First-principles data

Calculations on ordered Sn0.5Si0.5C in R3m, no. 160 with PET-OMat-S (machine-learned potential) yield a heat of formation of 0.40 eV per atom.
Calculations on a 2D form of BiSbSeTe2 in C2/m, no. 12 (2 layers thick) with DFT (LDA) yield an EA of 4.80 eV.
Calculations on a Nb(Hf) center (site 1 of 2) in GeHf2O8Si in I-4, no. 82 (1 out of 4) with revPBE (remark: doubtful) yield a total magnetization of the cell of 1 μB.
Calculations on the (100) face of ordered TiGe0.5Si1.5 in C2, no. 5 (6.3 Å thick layer) with vdW-DF-cx yield an electronic density of states near the Fermi level (within about 0.2 eV) of 0.656 states/eV per atom.
With DFT (r2SCAN), we obtain for Cu2Ni in Fm-3m, no. 225 (remark: doubtful: it includes the strain energy of another functional's geometry) a heat of formation of 0.49 eV per atom.
Calculations on rhombohedral BiAlO3 in R3c with HSEsol yield a calculated E_g of 3.99 eV.
With DFT-PBE, we obtain for the (111) face of L12 Ag3Mg in Pm-3m, no. 221 (9.6 Å thick layer) (remark: doubtful: the k-mesh, or the interpolation on it, may be too coarse) a surface formation energy of 0.78 J/m^2.
With LAK, we obtain for Fe substituting for Ru in RuRhAgAl in F-43m (1 in 8) (remark: doubtful: it includes the strain energy of another functional's geometry) a ΔE_sub of -0.45 eV.
With PBE+D3(BJ), we obtain for MoS2Se2W in Pm, no. 6 an a of 5.568 Å, a unit cell dimension b of 3.217 Å and a c of 12.57 Å.
Calculations on a 2D form of Bi2GaSbTe6 in Cm, no. 8 (1L nanosheet) with rev-vdW-DF2 (remark: doubtful) yield a valence band maximum below the vacuum level of 5.32 eV.
With PBEsol+D3, we obtain for a 2D form of ordered GaSe0.75S0.25 in Cm, no. 8 (4 layers thick) a calculated minimum direct energy gap of 1.278 eV.
With DFT-PBEsol, we obtain for ordered Al0.75Ga0.25P in P-43m, no. 215 a polycrystalline longitudinal sound velocity of 7.319 km/s, a v_t (polycrystal) of 4.120 km/s and a Debye temperature from elastic constants of 499.5 K.
With DFT-PBE, we obtain for Cd2ZnTe3 in P3m1 an a of 4.560 Å and a c of 11.21 Å.
Calculations on a neutral V(Ba) center (4-fold site) in Au2Ba3 in R-3, no. 148 (Ba-rich limit, 30-atom supercell) with DFT (r2SCAN) (remark: doubtful: it includes the strain energy of another functional's geometry) yield a formation energy E_f of 1.05 eV.
With DFT-PBEsol, we obtain for the (0001) face of Mo4Ta in R-3m, no. 166 (4.6 Å thick layer) a mean nearest-neighbour distance of 2.449 Å, a vertical distance between the film's topmost and bottommost nuclei of 3.063 Å and a shortest interatomic contact of 2.383 Å.
With DFT-PBE, we obtain for gamma-tellurium dioxide (remark: doubtful) a heat of formation of -0.91 eV per atom. Experimentally, TeO2 (P41212) has a formation enthalpy of -77.3 kcal/mol, or -1.12 eV/atom (298 K).
With AM05, we obtain for the (100) face of germanium arsenide in I4mm, no. 107 (9.3 Å thick layer) (remark: doubtful) an electronic density of states near the Fermi level (within about 0.2 eV) of 0.423 states/eV per atom.
Calculations on Ac4BrCl3O4 in I4mm, no. 107 with DFT (r2SCAN) yield a mean high-frequency relative permittivity of 3.841, a static refractive index n(0) averaged over directions of 1.960 and a Δn (n_e − n_o) of -0.036.
Calculations on a 2D form of monoclinic indium monoselenide in C2/m, no. 12 (2 layers thick) with HSE06@PBE yield a valence band maximum below the vacuum level of 5.83 eV.
Calculations on Bi substituting for Ge in GeSi9 in I-4 (1 in 4) with PET-MAD-S 1.6 (machine-learned potential) yield a ΔE_sub of 1.41 eV.
Calculations on GaIn2N3 in Cmc21, no. 36 with PET-OMAD-S (machine-learned potential) yield a volume of 14.0 Å³/atom.
Calculations on the (11-20) face of rhombohedral sodium niobium oxide in R3c, no. 161 (8.2 Å thick layer) with DFT-PBEsol yield a mean nearest-neighbour distance of 1.946 Å, a vertical distance between the film's topmost and bottommost nuclei of 8.880 Å and a shortest interatomic contact of 1.735 Å.
Calculations on ordered AlP0.4As0.6 in R3m, no. 160 with MACE-MPA-0+D3(BJ) (machine-learned potential) yield a heat of formation of -0.48 eV per atom.
Calculations on Si substituting for N in Al3NP2 in C222 (1 in 4) with DFT-PBEsol yield a ΔE_sub of 3.18 eV.